First-principles data

RuPtNiAl3 in P4mm, tetragonal | r²SCAN-L | formation energy from the elements -0.79 eV atom⁻¹
CBrN in Pmmn, orthorhombic, at a pressure of 8 GPa | HSE06+D3 | calculated E_gap 5.13 eV
SrMgCu2Ag2 in P-3m1, trigonal | hybrid DFT (HSE06) | electronic density of states near the Fermi level (within about 0.2 eV) 0.328 states/eV per atom | Voigt–Reuss–Hill shear modulus 16.51 GPa | polycrystalline Young's modulus (Hill) 44.59 GPa | C11 86.61 GPa | C12 62.10 GPa | C13 23.08 GPa
SnGe in C2/m | vdW-DF-cx | electronic density of states near the Fermi level (within about 0.2 eV) 0.042 states/eV per atom
AgCd2InSe4 in I-42m, tetragonal | hybrid DFT (HSE06) | calculated lowest direct band-gap energy E_dir 1.194 eV
LuHBr2 in P63/mmc, hexagonal | rVV10 | electron effective mass 0.75 m_0
C38-type manganese aluminum germanide, biaxially strained by +2% in the (110) plane, cell otherwise fixed | DFT (r2SCAN) | magnetic moment per atom 0.83 Bohr magnetons per atom; vs experiment: unstrained MnAlGe (Cu2Sb type, P4/nmm): saturation moment per atom 0.567 μB (spontaneous moment)
YCuHfS4 in Imma, orthorhombic | DFT (r2SCAN) (remark: doubtful: the gap is so narrow that the bands may be inverted) | hole effective mass (harmonic mean over directions) 0.374 m_0
ScZrIr2 in Fm-3m | DFT (LDA) | frequency of the lowest Γ-point optical mode (negative values denote imaginary frequencies) 95.63 cm-1
SrGaAlTe4 in P4/nbm, tetragonal | DFT (r2SCAN) | average high-frequency dielectric constant 7.013 | polarization-averaged long-wavelength refractive index 2.648
ordered ScIn0.5Ga0.5O3 in P-3m1, trigonal | DFT-PBEsol | hole effective mass (harmonic mean over directions) 0.692 m_0 | Voigt–Reuss–Hill shear modulus 44.92 GPa | polycrystalline Young's modulus (Hill) 123.7 GPa | C11 251.6 GPa | C12 209.8 GPa
TiCoPtAl in I-4m2, tetragonal | hybrid DFT (HSE06) | electronic density of states near the Fermi level (within about 0.2 eV) 0.095 states/eV per atom | Voigt–Reuss–Hill shear modulus 106.7 GPa | polycrystalline Young's modulus (Hill) 273.4 GPa | C11 300.5 GPa | C12 157.9 GPa | C13 152.1 GPa